DFT results

r²SCAN predicts that the lanthanum iridium gold germanide La$_{2}$Ir$_{4}$AuGe$_{3}$ [No. 115] has a magnitude of e²qQ/h at the Au site of 40.0 MHz and a frequency of the uppermost Au NQR line of 20.0 MHz. r²SCAN predicts that the yttrium iridium silicide Y$_{3}$Ir$_{2}$Si$_{4}$ [No. 12] has a V$_{zz}$(Ir) of 23.0 ×10²¹ V/m², an electric field gradient asymmetry η at the iridium nucleus of 0.85, a magnitude of e²qQ/h at the Ir site of 454 MHz and a frequency of the uppermost Ir NQR line of 253 MHz. r2SCAN+rVV10 predicts that I41/amd YSi2(001) on I41md TaAs(001) has a W$_{sep}$ of 1.62 J/m² and a contact potential of 0.21 eV. r2SCAN with HSE06 band edges predicts that Al$_{i}$ in zinc-blende AlAs has a (+3/+1) CTL above the VBM of 0.86 eV and a (+3/+1) CTL below the CBM of 1.23 eV. r2SCAN with spin–orbit coupling gives holes in Sr2CaTe3 [P-3m1] a S (600 K, doping 1e+21 cm⁻³) of 48 μV K⁻¹. r2SCAN+rVV10 gives the 197Au Mössbauer spectrum of AuSbPo [No. 15] an electric quadrupole splitting at the gold nucleus of 2.48 mm/s, a V$_{zz}$(Au) of 22.0 ×10²¹ V/m² and an electric field gradient asymmetry η at the gold nucleus of 0.62. r2SCAN with spin–orbit coupling predicts that intermetallic Mn$_{2}$FeIr [No. 119] has a μ$_{orb}$ of Ir (spins ∥ c) of 0.024 μ_B and an orbital moment μ$_{L}$ of Ir for spins parallel to the a axis of 0.056 μ_B. r2SCAN with spin–orbit coupling predicts that the titanium iron silicide Ti$_{3}$Fe$_{8}$Si [No. 160] has a μ$_{orb}$ of Si (spins ∥ c) of -0.003 μ_B and an orbital moment μ$_{L}$ of Si for spins parallel to the a axis of -0.003 μ_B. r²SCAN gives HgCu$_{2}$SiSe$_{3}$S [No. 8] a V$_{zz}$(Hg) of 14.9 ×10²¹ V/m² and an electric field gradient asymmetry η at the mercury nucleus of 0.47. r²SCAN gives double perovskite IrLa$_{2}$LiO$_{6}$ a one-dimensional rms displacement of Li atoms at 298 K of 0.117 Å, a one-dimensional rms displacement of La atoms at 298 K of 0.080 Å, a one-dimensional rms displacement of Ir atoms at 298 K of 0.061 Å and a one-dimensional rms displacement of O atoms at 298 K of 0.089 Å. r2SCAN with HSE06 band edges gives Ta$_{i}$ in anosovite-type Ta$_{3}$N$_{5}$ (host decomposition products as atomic reservoirs) a ΔH$_{f}$ (E$_{F}$ = E$_{VBM}$ + E$_{g}$/2) of -1.54 eV. r2SCAN+rVV10 gives the 197Au Mössbauer spectrum of francium gold bromide Fr$_{2}$AuBr [No. 166] an electric quadrupole splitting at the gold nucleus of 0.01 mm/s, a V$_{zz}$(Au) of 0.136 ×10²¹ V/m² and an electric field gradient asymmetry η at the gold nucleus of 0.00. r2SCAN with spin–orbit coupling predicts that Co$_{2}$Ca$_{2}$Ge$_{2}$N [No. 12] has a magnetocrystalline anisotropy K of 0.15 MJ/m³ and an E$_{MCA}$ of 0.054 meV per magnetic atom. HSE predicts that the sodium manganese rhodium oxide Na$_{2}$Mn$_{2}$RhO$_{6}$ [No. 12] has a maximum absolute site-projected moment within Mn spheres of 3.48 μ_B. r²SCAN gives SrIrZn [Imma] a magnitude of e²qQ/h at the Ir site of 507 MHz and a frequency of the uppermost Ir NQR line of 254 MHz. r²SCAN predicts that neutral v$_{Ti}$ in gamma′-Co$_{3}$Ti (titanium-rich environment) (remark: ends as Co on Ti's site beside a vacancy of Co) has a defect formation enthalpy ΔH$_{f}$ of 2.45 eV.